First-principles data

With HSE06, we obtain for Sc4As3S (space group Cmmm) (-2% biaxial strain in the (001) plane) a calculated energy gap of 0.00 eV. With SCAN, we obtain for PtHfSi (space group F-43m) (-2% uniaxial strain along [001]) a calculated energy gap of 1.51 eV. With HISS, we obtain for SrSbPO6 (space group P312) (on the lattice of SrSbAsO6) a calculated energy gap of 5.65 eV. With HSE06, we obtain for LaPdAl (space group P-6m2) a calculated energy gap of 0.00 eV. Calculations on Nb3ZrO6 (space group R-3) with DSH yield a calculated energy gap of 2.32 eV. With EV93, we obtain for Te2Se (space group R3m) (-1% biaxial strain in the (0001) plane) a calculated energy gap of 0.68 eV. Calculations on GaInPSb (space group R3m) (+3.6% uniaxial strain along [0001], other dimensions held) with HSE06 yield a calculated energy gap of 0.00 eV. Calculations on Zn2Sc2AsSbO2 (space group P4mm) with LDA yield a calculated energy gap of 0.00 eV. Calculations on Sn3VS5Se3 (space group Pm) with rVV10 yield a calculated energy gap of 0.00 eV. Calculations on ullmannite-type IrSbS with evGW0@r2SCAN yield a calculated energy gap of 1.73 eV. With r2SCAN, we obtain for ScV2CrN (space group P4/mmm) a calculated energy gap of 0.00 eV. Calculations on InAg2Cu (space group I4/mmm) with HISS yield a calculated energy gap of 0.00 eV. With HSE06, we obtain for ZrO2 (space group Pca2_1) (+1.2% shear strain between [001] and [010]) a calculated energy gap of 5.49 eV. In the lab, unstrained ZrO2 (phase not stated) shows a band gap of 5.6 eV (nominal reported gap). With r2SCAN, we obtain for TlSe-type GaInTe2 (space group I4/mcm) (+1% biaxial strain in the (110) plane) (remark: doubtful: the gap is so narrow that the bands may be crossed or inverted) a calculated energy gap of 0.12 eV. Calculations on PbZr2GeS6Se2 (space group Cm) with LAK yield a calculated energy gap of 0.77 eV. Calculations on ZnTi2 (space group P-62m) with HSEsol yield a calculated energy gap of 0.00 eV.